First-principles data

the second transition state in the aqueous oxidation of the Ge-Si bond of Ge(OH)3-SiH3 (a cluster model of SiGe) by H2O2 with HCl, 3 further explicit waters, etchant at 1 mol/L, its parts already together, multistep oxidation; at this point: Si-O forms and 2 H transfers by B3LYP-D4/C-PCM → internuclear distance of the scissile Ge–Si bond to the leaving group 4.572 Å, imaginary-mode frequency νi (magnitude) 495 cm^-1
InAs (indium arsenide) [F-43m], compression ∥ [111], all other σij = 0 by r2SCAN (remark: past the first instability in r2SCAN) → elastic strain energy per atom under a compressive strain of 20% 317.6 meV atom⁻¹, elastic strain energy per atom under a compressive strain of 22% 375.8 meV atom⁻¹, elastic strain energy per atom under a compressive strain of 24% 434.6 meV atom⁻¹, elastic strain energy per atom under a compressive strain of 26% 488.6 meV atom⁻¹
CuCl(110) slab, ligand transfer Cl* + Zn(CH3)2 → CH3* + ZnCl(CH3), which hands CH3 to a top Cu atom (originally bonded to 3 Cl), in-plane supercell area: 1.60 nm2 by ωB97M-V//r2SCAN+rVV10 (remark: r2SCAN+rVV10 missed its lab check on barriers; a lower path may exist; the product has a lower form; the whole slab distorted, so it may not be the real surface) → effective barrier including desorption, defined as the largest rise from any state to a later state 1.53 eV
amorphous In-Ga-Zn oxide (In:Ga:Zn = 2:1:2), O atom (bonded to 1 In, 1 Ga and 2 Zn; 3.66 Å from the defect) at an O vacancy with one H 2.2 Å away (charge -1; as H on metal; the missing O was bonded to 2 In and 1 Zn; the metals nearest to the vacant site are Zn at 1.7 Å, In at 2.0 Å, In at 2.4 Å, Zn at 2.9 Å and Ga at 3.5 Å) by LAK on r2SCAN geometries (remark: such values missed their lab check; a learned potential made the glass; metals trap two of the electrons, and in HSE06 such forms are almost never as stable as charge +1) → ¹⁷O NMR quadrupolar coupling parameter C_Q -1.34 MHz
Ca-substituted GaN (P63mc, Ga-site dopant fraction 1.39%, dopant density 6.1×10²⁰ cm⁻³), neutral dopants arranged periodically, fixed undoped r2SCAN cell, without spin-orbit interaction by r2SCAN (remark: not checked against measurements; its carriers are neither clearly free nor bound) → total magnetic moment per dopant 0.75 μB, spin magnetic moment at the Ca site 0.02 μB, local magnetic moment on the neighbors of Ca 0.26 μB
Ir(111) (clean surface), ordered monolayer of the thiol C6HF5S (R-SH → RS* + ½ H2, R = pentafluorophenyl) by r2SCAN+rVV10 on rev-vdW-DF2 geometries (remark: this kind of calculation missed its lab check; at one density or more, a ring has leant over, and binds through its carbons) → optimal packing density among 2.62, 3.14 and 3.93 (lowest energy per molecule) 2.62 molecules/nm²
Al(CH3)2 adsorbed on Al-terminated RuAl(100) precovered with 1.9 tmm per nm², 1.07 nm² cell, tmm: trimethylenemethane by optB88-vdW//rev-vdW-DF2 (remark: the same calculation in rev-vdW-DF2 missed its lab check on clean surfaces) → formation energy referenced to solid Al and gas-phase CH4 and H2 0.58 eV, change in adsorption energy relative to the clean surface (positive = weaker binding) -0.12 eV
a-In–Ga–Zn–O with cation ratio In:Ga:Zn = 3:1:1, O atom (bonded to 2 In and 2 Zn; 3.57 Å from the defect) at interstitial H (charge -1; as a hydroxyl; nearest metals Ga at 2.4 Å, Zn at 2.5 Å, In at 2.6 Å, In at 2.8 Å and In at 2.9 Å) by LAK on r2SCAN geometries (remark: such values missed their lab check; a learned potential made the glass; it may ionize in a larger cell; metals trap two of the electrons, and in HSE06 such forms are almost never as stable as charge +1; includes a lasting rearrangement of the glass) → ¹⁷O NMR quadrupolar coupling parameter C_Q -1.62 MHz
As2Se3 with an amorphous structure, one triplet O2 molecule by transition-state theory on PBE0-D3(BJ) on r2SCAN+rVV10 geometries (remark: not checked against measurements; a learned potential made the glass; the search can miss sites where the gas takes an electron or reacts; uncertain by an order of magnitude or more; a real film may be far more permeable; in some cells a lower path may be missing, or the top is approximate, as no saddle converged, or what the saddle joins is unconfirmed, or the barrier is only a lower bound for its path, or one of the path's saddles is unconfirmed, so the barrier may be too low) → decadic logarithm of the gas permeability coefficient in mol/(m s Pa), low-concentration limit, 25 °C, median of 5 model cells -28.8, decadic logarithm of the gas permeability coefficient in mol/(m s Pa), low-concentration limit, 200 °C, median of 5 model cells -23.6, decadic logarithm of the gas permeability coefficient in mol/(m s Pa), low-concentration limit, 400 °C, median of 5 model cells -20.9
α-alumina, tantalum replacing aluminum, charge -1, spin 3/2, about C3 symmetry, nucleus: Al with 6 O at 1.87 to 1.99 Å, 2.69 Å from the atom with the most spin by HSE06 (remark: the isotropic part lacks core polarization) → smallest-magnitude principal component of A(²⁷Al) -0.55 MHz, intermediate-magnitude principal component of A(²⁷Al) -3.90 MHz, largest-magnitude principal value of the ²⁷Al hyperfine tensor -3.90 MHz
a single Ta adatom at an A step (with a square microfacet) of Ni(111) by r2SCAN+rVV10 (remark: this method missed its lab check on barriers; the adatom is metastable, as it's lower once it enters or rearranges the surface) → Ea for hopping on the upper terrace 0.038 eV, energy barrier for hops parallel to the step, at its lower edge 0.370 eV, interlayer hopping barrier Ea, upper step edge → lower terrace 1.214 eV, ES barrier for descent by hopping, E_saddle(step) − E_saddle(terrace) 1.324 eV, step-down diffusion barrier via atomic exchange, relative to the upper-edge site 0.018 eV, ESB for descent by exchange (descent transition state relative to terrace transition state) 0.128 eV
a-In–Ga–Zn–O with cation ratio In:Ga:Zn = 1:3:6, 12 O atoms (those within 4 Å of the defect) at an O vacancy (charge +2; the missing O was bonded to 1 In and 3 Zn; nearest metals Zn at 2.2 Å, Zn at 2.2 Å, Zn at 2.3 Å, In at 2.4 Å and Zn at 3.0 Å) by r2SCAN (remark: not checked against measurements; a learned potential made the glass; includes a lasting rearrangement of the glass; without the cell's charged background, about 0.2 eV higher per unit of positive charge) → mean initial-state O 1s core-level shift (CLS) in binding energy vs. the same atoms without the defect 0.29 eV
(111) facet of Y2O3 in the bixbyite structure, hydroxylated to 3.1 bridging OH per nm², surface O atom (bonded to 3 Y, and to Mo of the adsorbate; 0.8 Å below the adsorbate-free surface's top heavy atom) beside reacted MoO2Cl2 (split into ClMoO2 (on O and Y) and Cl (on Y)), adsorbed at a surface density of 0.52 × 10¹⁴ per cm² by r2SCAN+rVV10 (remark: other products may be lower) → distance from O to its nearest bonded Y neighbour 2.24 Å, length of the longest oxygen–yttrium bond 2.61 Å, r(O_surf–Mo_ads) 1.94 Å
amorphous In-Zn mixed oxide with a molar In-to-Zn ratio of 1:2, O atom (bonded to 1 In and 3 Zn; to 1 In and 2 Zn without the defect; 3.61 Å from the defect) at an O vacancy with two H 4.1 and 4.2 Å away (charge 0; as two H on metals; the missing O was bonded to 4 In; the metals nearest to the vacant site are In at 2.3 Å, In at 2.6 Å, In at 2.6 Å, In at 2.8 Å and Zn at 3.0 Å) by LAK on r2SCAN geometries (remark: such values missed their lab check; a learned potential made the glass) → ¹⁷O NMR quadrupolar coupling parameter C_Q -1.21 MHz
4H-silicon carbide, antisite silicon on the carbon sublattice next to the fluorine interstitial, lowest-energy configuration for each charge state by HSE06 (remark: not checked against measurements) → relaxation volume in charge state +3 with the Fermi level at the valence band maximum 17.2 Å3, V_rel (q = +3, EF = CBM) 18.3 Å3, gradient of formation energy against tensile biaxial strain, (001) plane, charge +3, p-type limit (EF at VBM) -747 meV/%, strain sensitivity of the defect formation energy under [100] uniaxial tensile stress, signed minimum over orientations (q = +3, Fermi level at VBM) -312 meV/%, upper limit over orientations of the formation energy vs. tensile strain slope, uniaxial stress along [100], charge +3, Fermi energy at the valence band edge -263 meV/%
outward diffusion of O at the W(100) surface, 1.2 O atoms/nm², from its most stable site 2.15 to 4.3 Å deep to that up to 2.15 Å deep by BEEF-vdW + harmonic transition-state theory on rescaled rev-vdW-DF2 geometries and vibrations (remark: the same calculation in rev-vdW-DF2 missed its lab check) → log₁₀ k (T = 200 °C, k in s⁻¹) 12.0, log₁₀ k (T = 300 °C, k in s⁻¹) 12.1, log₁₀ k (T = 400 °C, k in s⁻¹) 12.3